Calculated properties

Sn₄Si₄C₅Ge₃ in Pm by optB86b-vdW (remark: doubtful: it includes the strain energy of another functional's geometry) => ΔH_f 0.5 eV per atom